[r2SCAN on r2SCAN+rVV10 geometries] α-cristobalite SiO2(101) slab with single (Q3) silanols at a coverage of 4.9 nm⁻², C atom (in C2H2; bonded to H and C, and to O of the surface) of reacted C2H2 (turned into C2H3O (with OH from the slab, on Si)), coverage 0.61 per nm² (remark: other products may be lower): Bader charge of C (ground state) = 0.23 e, Bader charge of C (with the core hole, counting its charge) = -0.56 e, adsorbate's gain of Bader electrons with the core hole (which overstates the charge transfer) = 0.73